DFT results

At the the study of a molecule's splitting in DFT (r2SCAN, on a path from the gas that only a learned potential relaxed) level, a (111̄) slab of K₃InO₃ (C2/m, #12) (remark: on (11−1)) shows a barrier to splitting gaseous H2 in r2SCAN of 0 eV.